Compound  Symmetry  Theory  Result
UScCsSe₅  Cmcm  r2SCAN+rVV10  electric field gradient V_zz at Cs 5.32 ×10²¹ V/m²; quadrupole asymmetry parameter for cesium 0.09; magnitude of the Cs quadrupole coupling constant 0.442 MHz; highest zero-field quadrupole resonance frequency of the Cs nuclei 0.095 MHz; electric field gradient V_zz at Sc 1.89 ×10²¹ V/m²; quadrupole asymmetry parameter for scandium 0.44
TlAgHgCl5  C2/c  r2SCAN+rVV10  free-carrier plasma frequency 0.45 eV; root-mean-square Fermi velocity 1.51 ×10⁵ m/s; bulk resistivity × electron mean free path 403 ×10⁻¹⁶ Ω m²; minimum plasma frequency 0.18 eV; maximum plasma energy ħω_p 0.60 eV; resistivity scaling figure of merit ρλ for the best axis 245 ×10⁻¹⁶ Ω m²
NbHfSrBaO₆  F4̄3m  r2SCAN  Ba 5p electron count per atom (filled states) 5.9; Ba 5p-band center vs. E_F (occupied states) -14.25 eV; Hf 5d electron count per atom (filled states) 1.9; Hf 5d-band center vs. E_F (occupied states) -6.34 eV; Nb 4d electron count per atom (filled states) 2.8; Nb 4d-band center vs. E_F (occupied states) -5.92 eV
Ba₂Ge₅N₈  Pmn2₁  r2SCAN shifted to the HSE06 gap  lowest photon energy with direct absorption coefficient α_dir ≥ 1 μm⁻¹ 3.81 eV; calculated onset–gap separation (E_onset − E_gap) 0.41 eV; lowest photon energy with direct absorption coefficient α_dir ≥ 10 μm⁻¹ 4.75 eV; direct contribution to the absorption coefficient at 589 nm 0.00 per μm; theoretical maximum power conversion efficiency of a 0.5 μm thick solar cell from direct absorption 0.8 %
HgTl₃Rb₃F₈  R3̄m  r2SCAN  electron DOS mass m_de 0.79 m_e; conduction band effective density of states N_c at 300 K 1.8e+19 per cm³; E_CB2 − E_CB1 1.07 eV; hole effective mass m_h* 9.1 m_e; valence band DOS mass 10 m_e; N_V (300 K) 8.5e+20 per cm³
BiCdSb  C2/m  r2SCAN+rVV10  minimum cadmium–antimony bond distance d_min 2.97 angstrom; minimum cadmium–bismuth bond distance d_min 3.12 angstrom
Ca2RuIr3Si4  P-4m2  r2SCAN  ε_2^inter(0.5 eV) 52; ε_2^inter(0.75 eV) 39; ε_2^inter(1 eV) 29; ε_2^inter(1.25 eV) 25; ε_2^inter(1.5 eV) 21; ε_2^inter(2 eV) 18
AuRb₃ClF  P2₁/m  r2SCAN+rVV10  mean atomic volume 32.2 Å³/atom